First-principles data

* second transition state in the aqueous cleavage of the Nb-N bond of NbO(OH)2-NHNbO(OH)2 (a cluster model of the oxidised surface of a nitride of Nb) by HF2⁻, 3 further explicit waters, etchant at 1 mol/L, a path on which the metal first binds the new group; at this point: Nb-F forms: ωB97M-V/SMD//B3LYP-D4 Nb–N(leaving group) Wiberg bond index 0.44, intrinsic atomic orbital (IAO) charge on the Nb center 1.85 e, charge of the departing N atom in the intrinsic atomic orbital basis -0.97 e, WBI of the forming Nb–F bond 0.07
* the second transition state in the aqueous cleavage of the Nb-N bond of NbO(OH)2-NHNbO(OH)2 (a cluster model of the oxidised surface of a nitride of Nb) by H3PO4, 3 further explicit waters, etchant at 1 mol/L, a path on which the metal first binds the new group; at this point: H transfer: ωB97M-V/SMD//B3LYP-D4 Nb–N(leaving group) Wiberg bond index 0.47, intrinsic atomic orbital (IAO) charge on the Nb center 1.83 e, charge of the departing N atom in the intrinsic atomic orbital basis -0.95 e